Simulation summary

r2SCAN meta-GGA gives substitutional Cl at the O site in low-density amorphous InGaZnO4 (ρ = 5.24 g/cm³) (charge +1, as a chloride ion, with Cl bonded to Ga at 2.23 Å, Ga at 2.41 Å) (remark: a learned potential made the glass) a wavenumber of the highest harmonic normal mode of the defect in a frozen host of 311 cm-1 and a net Bader charge of that chlorine atom of -0.62 e. r2SCAN meta-GGA predicts that one F atom replacing one O atom in amorphous Ga-Zn oxide (Ga:Zn atomic ratio 1:2) (charge -1, as a fluoride ion, with two electrons trapped near it, with F bonded to Ga at 1.92 Å, Zn at 2.16 Å) (remark: a learned potential made the glass; the ion has left its site, so it's more like an interstitial near a neutral vacancy) has a wavenumber of the highest harmonic normal mode of the defect in a frozen host of 399 cm-1 and a net Bader charge of that fluorine atom of -0.79 e. r2SCAN meta-GGA gives interstitial Cl in amorphous Ga-Zn oxide (Ga:Zn = 1:5) (charge -1, as a chloride ion, with Cl bonded to Zn at 2.33 Å, Zn at 2.59 Å) (remark: a learned potential made the glass) a wavenumber of the highest harmonic normal mode of the defect in a frozen host of 255 cm-1 and a net Bader charge of that chlorine atom of -0.68 e. r2SCAN meta-GGA predicts that F on O's site in amorphous In-Ga-Zn oxide (In:Ga:Zn = 1:1:2) (charge -1, as a fluoride ion, with two electrons trapped near it, with F bonded to In at 2.06 Å, Zn at 2.17 Å, Zn at 2.21 Å) (remark: a learned potential made the glass; in a larger cell the conduction band may take its electrons; the ion has left its site, so it's more like an interstitial near a neutral vacancy) has a wavenumber of the highest harmonic normal mode of the defect in a frozen host of 438 cm-1 and a net Bader charge of that fluorine atom of -0.78 e. r2SCAN meta-GGA gives interstitial O in amorphous In-Ga-Zn oxide (In:Ga:Zn = 3:1:2) (charge -2, as an oxide ion, with O bonded to Zn at 1.93 Å, Zn at 1.95 Å, Zn at 1.99 Å, In at 2.24 Å) (remark: a learned potential made the glass) a wavenumber of the highest harmonic normal mode of the defect in a frozen host of 549 cm-1 and a net Bader charge of that oxygen atom of -1.30 e. r2SCAN meta-GGA predicts that one added water molecule (whole or as two hydroxyls) in amorphous In-Ga oxide (In:Ga = 1:2) (charge 0, as two hydroxyls, with O bonded to Ga at 1.85 Å, Ga at 1.87 Å, and O bonded to In at 2.18 Å, In at 2.22 Å, Ga at 2.25 Å) (remark: a learned potential made the glass) has a wavenumber of the highest harmonic normal mode of the defect in a frozen host of 3497 cm-1 and an average Bader effective charge of the O in question of -1.31 e. r2SCAN meta-GGA gives one F atom replacing one O atom in amorphous In-Zn oxide (In:Zn atomic ratio 1:3) (charge +1, as a fluoride ion, with F bonded to Zn at 2.08 Å, Zn at 2.18 Å, Zn at 2.20 Å, Zn at 2.36 Å) (remark: a learned potential made the glass) a wavenumber of the highest harmonic normal mode of the defect in a frozen host of 292 cm-1 and a net Bader charge of that fluorine atom of -0.80 e. r2SCAN meta-GGA predicts that Cl on O's site in amorphous In-Ga-Zn oxide (In:Ga:Zn = 2:2:1) (charge -1, as a chloride ion, with two electrons trapped near it, with Cl bonded to In at 2.73 Å) (remark: a learned potential made the glass; in a larger cell the conduction band may take its electrons; the ion has left its site, so it's more like an interstitial near a neutral vacancy) has a wavenumber of the highest harmonic normal mode of the defect in a frozen host of 178 cm-1 and a net Bader charge of that chlorine atom of -0.72 e.